Calculated properties

Task: estimate the r2SCAN with HSE06's shift result for ZnGaSiO<sub>x</sub> glass (Zn:Ga:Si = 72:21:7) (remark: a learned potential made the glass).
Answer: refractive index at 633 nm 1.926

Task: estimate the r2SCAN with HSE06's shift result for amorphous Si52La38Ti10 oxide (remark: a learned potential made the glass).
Answer: computed Tauc gap energy E<sub>T</sub> 4.68 eV and refractive index at 633 nm 1.812

Q: What does r2SCAN meta-GGA give for amorphous Si56K30P14 oxide (remark: a learned potential made the glass)?
A: The static dielectric constant ε<sub>0</sub> is 5.02.

Task: estimate the r2SCAN with HSE06's shift result for amorphous Zn54Ga21W20Sn5 oxide (remark: a learned potential made the glass).
Answer: computed Tauc gap energy E<sub>T</sub> 3.67 eV and refractive index at 633 nm 1.946